Calculated properties

Crystal; System; Theory; Remark; Adsorption energy prior to reaction, negative for binding [eV]; Reaction energy with the separated reactants as the zero of energy, to the product [eV]; ΔE_rxn from the separated reactants to the product, at the most favourable site found [eV]
bare InAs(110) facet; reaction H2O → OH* + H* (dissociative adsorption), 1.57 nm² slab cell; r2SCAN+rVV10; not checked against measurements; -0.88; 0.20; -0.15